Zn-on-Mo substitutional defect at a C11b MoSi₂ (112)/[11̄0] symmetric tilt boundary, 4.89 solute atoms per nm² | r2SCAN (remark: the solute changed the boundary's structure) | d_min(Zn-Mo): 2.60 Å | d_min(Zn-Si): 2.66 Å | Bader charge on the zinc solute: 0.25 e | dilation normal to the GB plane relative to the clean GB: 0.66 Å